DFT results

Task: estimate the r2SCAN+rVV10 result for rhombohedral CaMnIn4Se8 (space group R3m).
Answer: barycentre of the filled part of the Se 4p band referenced to the Fermi energy -2.62 eV